Calculated properties

According to PBE, MnP-type NiSi (ε_biax = +3% in the (001) plane) has an electronic density of states near the Fermi level (within about 0.2 eV) of 0.270 states/eV per atom and a direction-averaged in-plane stress σ_ip (positive for tension) of 7.751 GPa. According to PBE, W3MoO12 [Pmm2, #25] has an average volume per atom of 14 Å3/atom.